Simulation summary

Within r²SCAN0, ScZnInO₄ (scandium zinc indium oxide) (space group R3m) (+3% biaxial strain in the (0001) plane) is found to have a calculated maximum gap around the Fermi energy of 4.346 eV and a calculated ε(lowest unoccupied) − ε(highest occupied) of 4.346 eV. Within PBE, an Au dopant on a Ni site in B20 nickel monosilicide (6.25% Au-doped) is found to have a density of electronic states g(E) within roughly 0.4 eV on either side of the Fermi level of 0.392 states/eV per atom. Within PBEsol, sulvanite-type Cu3TaS4 (space group P-43m) is found to have an E_form of -0.63 eV/atom. A neutral Ir-on-Re antisite (site 1 of 2) in intermetallic Re₃Ir (space group I4/mmm) (Re-rich environment, 32 atoms per supercell) was studied in r²SCAN, where its E_f equals 0.27 eV. A Zn dopant on a B site in In₂BPAs₂ (space group I4̄m2) (1 in every 5 substituted) was studied in PBE, where its substitution energy equals -2.38 eV. Within PBEsol, a neutral B vacancy in LaB6 (space group Pm-3m) (28-atom cell) is found to have a mean radial displacement of the defect's first coordination shell (positive outward) of -0.022 Å and a maximum change in position of a host atom of 0.035 Å. A neutral Cu vacancy (3-fold site) in Cu4SnP10 (space group R3m) (30-atom cell) was studied in r²SCAN, where its mean radial displacement of the defect's first coordination shell (positive outward) equals -0.077 Å and its maximum change in position of a host atom equals 0.093 Å. Within PBE, a two-dimensional structure of Hf₂SeSTe₂ (remark: doubtful: the cell and its end members may not have kept one structure) is found to have a mixing energy relative to isostructural HfSeTe and HfSTe sheets of -1.461 meV/atom.